Computed values

Task: estimate the DFT (r2SCAN) result for KBiF4 (space group P4/mmm).
Answer: magnetization M 0.00 μ_B/atom

Q: What does DFT (r2SCAN) give for Sr3Lu4O9 (space group R32)?
A: The magnetization M is 0.00 μ_B/atom.

Q: What does DFT (r2SCAN) give for UNiAs2 (space group P4/nmm)?
A: The magnetization M is 0.00 μ_B/atom.

Q: What does DFT (r2SCAN) give for Heusler Pd2HfAl?
A: The magnetization M is 0.00 μ_B/atom.

Task: estimate the DFT (r2SCAN) result for InTi4N3 (space group P63/mmc).
Answer: magnetization M 0.00 μ_B/atom

Task: estimate the DFT (r2SCAN) result for Zr3GaN (space group Cmcm).
Answer: magnetization M 0.00 μ_B/atom

Q: What does DFT (r2SCAN) give for MgZrO3 (magnesium zirconate) (space group R-3)?
A: The magnetization M is 0.00 μ_B/atom.

Task: estimate the r²SCAN+rVV10 result for ThSiTe (space group I4/mmm).
Answer: magnetization M 0.00 μ_B/atom

Q: What does DFT (r2SCAN) give for Li2Sr2Sn3 (space group Cmcm)?
A: The magnetization M is 0.00 μ_B/atom.

Q: What does DFT (r2SCAN) give for NbFeSb (space group F-43m)?
A: The magnetization M is 0.00 μ_B/atom.

Q: What does DFT (r2SCAN) give for CuBe2GaS4 (space group I-42m)?
A: The magnetization M is 0.00 μ_B/atom.

Task: estimate the DFT (r2SCAN) result for Mn3Co4Ga (space group I4/mmm).
Answer: magnetization M 1.52 μ_B/atom

Task: estimate the DFT (r2SCAN) result for Mn3Fe3Ga2 (space group P-4m2).
Answer: magnetization M 0.92 μ_B/atom

Q: What does DFT (r2SCAN) give for La2CdO4 (space group Pnma)?
A: The magnetization M is 0.00 μ_B/atom.

Task: estimate the DFT (r2SCAN) result for V3GaC2 (space group P63/mmc).
Answer: magnetization M 0.00 μ_B/atom

Q: What does DFT (r2SCAN) give for SrTi2Sb2O (space group P4/mmm)?
A: The magnetization M is 0.00 μ_B/atom.

Q: What does r²SCAN+rVV10 give for Sr3Al2P4 (space group C2/c)?
A: The magnetization M is 0.00 μ_B/atom.

Task: estimate the DFT (r2SCAN) result for Bi2GeO5 (space group Cmc21).
Answer: magnetization M 0.00 μ_B/atom

Task: estimate the DFT (r2SCAN) result for TlPbBi (space group Cmc21).
Answer: magnetization M 0.00 μ_B/atom

Q: What does DFT (r2SCAN) give for Zr3GeO8 (space group I-42m)?
A: The magnetization M is 0.00 μ_B/atom.

Task: estimate the DFT-PBEsol result for LaSnBi (space group Cmcm).
Answer: magnetization M 0.00 μ_B/atom

Q: What does DFT (r2SCAN) give for Sc2CuAl3 (space group R-3m) (remark: the magnetic order is undecided)?
A: The magnetization M is 0.00 μ_B/atom.

Task: estimate the DFT (r2SCAN) result for chalcopyrite BeSiAs2 (space group I-42d).
Answer: magnetization M 0.00 μ_B/atom

Task: estimate the r²SCAN+rVV10 result for La2ZnBi4 (space group P-4m2).
Answer: magnetization M 0.00 μ_B/atom

Task: estimate the DFT (r2SCAN) result for YNiSi (space group Pnma).
Answer: magnetization M 0.00 μ_B/atom

Q: What does DFT (r2SCAN) give for Mn4FeCo3 (space group Immm)?
A: The magnetization M is 0.00 μ_B/atom.

Task: estimate the DFT (r2SCAN) result for cubic perovskite BaPaO3.
Answer: magnetization M 0.00 μ_B/atom

Q: What does DFT (r2SCAN) give for La8RhGe5 (space group I-4) (remark: the magnetic order is undecided)?
A: The magnetization M is 0.04 μ_B/atom.

Q: What does DFT (r2SCAN) give for MnFeAl4 (space group P4/mmm)?
A: The magnetization M is 0.00 μ_B/atom.

Task: estimate the DFT (r2SCAN) result for MnNi3Ge2 (space group P21/m).
Answer: magnetization M 0.00 μ_B/atom

Q: What does DFT (r2SCAN) give for HfMo (space group Pm-3m)?
A: The magnetization M is 0.00 μ_B/atom.

Q: What does DFT (r2SCAN) give for tetragonal Pt3Al (space group P4/mbm)?
A: The magnetization M is 0.00 μ_B/atom.